Simulation summary

EuHfF₇ (P2₁)
functional: r²SCAN+rVV10
bulk elastic modulus: 34 GPa

CaB₂C₆ (Amm2)
functional: r2SCAN
bulk elastic modulus: 139 GPa

Sm₂Ru₅Ga₉ (I4/mmm)
functional: r2SCAN
bulk elastic modulus: 149 GPa

triclinic Na₄P₄O₁₂·4H₂O
functional: r²SCAN+rVV10
bulk elastic modulus: 32 GPa

Ti₂PdC (P6₃/mmc)
functional: r2SCAN
bulk elastic modulus: 182 GPa

Y₇ScO₁₂ (C2/c)
functional: r2SCAN
bulk elastic modulus: 151 GPa

LiNi3AlO5 (C2/m)
functional: r²SCAN+U
bulk elastic modulus: 192 GPa

anticotunnite Li₂O
functional: r2SCAN
bulk elastic modulus: 81 GPa
measured: bulk modulus 188 GPa (anti-cottunite)

ZrNi₄Sn (F4̄3m)
functional: r2SCAN
bulk elastic modulus: 180 GPa

EuNiIn₄ (Cmcm)
functional: r2SCAN
bulk elastic modulus: 62 GPa

Li₂B₂Se₅ (C2/c)
functional: r2SCAN
bulk elastic modulus: 46 GPa

Ni₂GaO₄ (Fd3̄m)
functional: r2SCAN
bulk elastic modulus: 214 GPa

MnFeGa (P6₃/mmc)
functional: r2SCAN
bulk elastic modulus: 147 GPa

CuC₄H₄O₄·H₂O (P1̄)
functional: r²SCAN+rVV10
bulk elastic modulus: 18 GPa

NpTi₂O₆ (C2/m)
functional: r²SCAN+U
bulk elastic modulus: 164 GPa

Pd4Al3Ge (R3)
functional: r2SCAN
bulk elastic modulus: 161 GPa

DyFe₆GaGe₅ (P6̄m2)
functional: r2SCAN
bulk elastic modulus: 128 GPa

M-type hexaferrite BaFe₁₂O₁₉
functional: r²SCAN+U
bulk elastic modulus: 182 GPa

Ca₂YBiO₆ (R3)
functional: r2SCAN
bulk elastic modulus: 128 GPa

Ca₂ZrTiGe₂O₁₀ (P1̄)
functional: r2SCAN
bulk elastic modulus: 118 GPa

Sr₃Ga₂O₆ (I4/mmm)
functional: r²SCAN+rVV10
bulk elastic modulus: 130 GPa

CoC₅H₅O₄NS·3H₂O (P2₁)
functional: r²SCAN+rVV10
bulk elastic modulus: 27 GPa

YTeBr (Pmmn)
functional: r²SCAN+rVV10
bulk elastic modulus: 24 GPa

RbNa(OH)₂ (I4/mcm)
functional: r²SCAN+rVV10
bulk elastic modulus: 32 GPa